Computed values

PET-OMat-S (machine-learned potential) run on monoclinic ordered BaIrAl0.5In3.5 in #10 finished: energy of formation = -0.40 eV per atom
N12 run on orthorhombic Ag3Ni4Co in #65 finished: energy of formation = 0.27 eV per atom
MS-PBEl run on rhombohedral ordered YTe0.5S0.5 in #160 (remark: doubtful: it includes the strain energy of another functional's geometry) finished: energy of formation = -1.74 eV per atom
PBEsol run on In3LaY2Ga3 in Amm2 finished: energy of formation = -0.57 eV per atom
HSE06 run on orthorhombic Al2ZnNiIr2Zr3 in #38 (remark: doubtful: it includes the strain energy of another functional's geometry) finished: energy of formation = -0.87 eV per atom
HSE06 run on LaBi3 in I4/mmm (remark: doubtful: it includes the strain energy of another functional's geometry) finished: energy of formation = -0.60 eV per atom
PET-OMat-S (machine-learned potential) run on Ba4As in Pm-3m finished: energy of formation = -0.43 eV per atom
HSE06 run on Sc6Se2S3 in C2/m (remark: doubtful: it includes the strain energy of another functional's geometry) finished: energy of formation = -1.75 eV per atom
r²SCAN run on cubic Sn2Cu2PdNi3 in #224 finished: energy of formation = -0.14 eV per atom
WC run on orthorhombic TiSiGe in #43 (remark: doubtful: it includes the strain energy of another functional's geometry) finished: energy of formation = -0.54 eV per atom
r²SCAN+D3(BJ)-ATM run on orthorhombic Cu2Ti in #63 finished: energy of formation = -0.12 eV per atom
HSE06 run on La2Cu2GeSn in P-6m2 (remark: doubtful: it includes the strain energy of another functional's geometry) finished: energy of formation = -0.74 eV per atom